DFT results

Q: What does HSE06@PBE give for a (001)-oriented surface of ordered Sn0.25Si0.75 (#63) (8.0 Å film, hydrogen-capped)?
A: The ionization potential is 5.01 eV.

Task: estimate the HSE06@PBE result for a (010)-oriented surface of SnSi5 (#44) (11.9 Å film, hydrogen-capped).
Answer: ionization potential 4.57 eV

Task: estimate the HSE06 result for the (010) surface of Ge2STe (Cm) (11.9 Å film).
Answer: ionization potential 5.01 eV

Q: What does r2SCAN give for a (0001) thin film of Al2O3 (about 13 Å thick, with In for the outermost Al)?
A: The ionization potential is 4.56 eV.

Q: What does BLYP give for a (11-20)-oriented surface of MgRuN2 (#160) (9.8 Å film)?
A: The ionization potential is 3.64 eV.

Task: estimate the PBE result for a (001)-oriented surface of tetragonal SrMoO4 (9.1 Å film).
Answer: ionization potential 7.19 eV

Q: What does PBEsol give for a (010)-oriented surface of SiGe2N4 (#11) (4.5 Å film)?
A: The ionization potential is 6.05 eV.

Q: What does PBE+D3 give for the (010) surface of In2AlP2As (Cm) (6.2 Å film)?
A: The ionization potential is 5.20 eV.

Task: estimate the r2SCAN result for a (11-20)-oriented surface of PbSnSSe (#156) (6.2 Å film).
Answer: ionization potential 4.94 eV

Q: What does HSE06@PBE give for a (100)-oriented surface of Sr2MgB2S6 (#12) (14.5 Å film)?
A: The ionization potential is 5.12 eV.

Task: estimate the LDA result for a two-dimensional crystal of HfPtS4 (#10) (2 layers).
Answer: ionization potential 6.30 eV

As measured, SiO2 (amorphous) has an ionisation energy of 9.4 eV.
Q: What does HSE06@PBE give for a (100)-oriented surface of stishovite (SiO2) (18.9 Å film)?
A: The ionization potential is 9.92 eV.

Q: What does HSE06@PBE give for a (110)-oriented surface of ordered PbTe0.5S0.5 (#123) (6.3 Å film)?
A: The ionization potential is 4.74 eV.

Experimentally, Cs2SnI6 (Fm-3m) has an ionisation energy of 5.92 eV (approximate value, X-ray photoelectron spectroscopy).
Task: estimate the HSE03 result for a (111)-oriented surface of Cs2SnI6 (#225) (13.3 Å film).
Answer: ionization potential 6.16 eV

Q: What does revPBE+D3(BJ) give for the (110) surface of Ba2AgSb (Fm-3m) (14.8 Å film)?
A: The ionization potential is 2.81 eV.

Task: estimate the LDA result for a (10-10)-oriented surface of InGaAlAs3 (#186) (7.1 Å film).
Answer: ionization potential 5.00 eV